| crystal | space group | case | functional | result |
|---|---|---|---|---|
| Cu₅InTe | #123 | - | OFR2 | average volume per atom 16 A^3/atom |
| Rb₂KInBr₄ | #10 | +2% uniaxial strain along [001] | DFT-r2SCAN | lattice constant a 8.192 angstrom; unit-cell parameter b 4.772 angstrom; c 8.485 angstrom; mass per unit volume 3.421 g/cm3; mean nearest-neighbour (NN) spacing 3.364 angstrom; distance from indium to the closest atom in its first coordination shell 3.351 angstrom |
| Ag₂CdGeS₃Se | #8 | - | DFT-PBEsol | formation energy from the elements -0.3 eV atom⁻¹ |
| Zr₂VMo₂ | #166 | on the lattice of Ti2VMo2 | SCAN+rVV10 | DOS near EF (about ±0.2 eV) 0.930 states/eV per atom |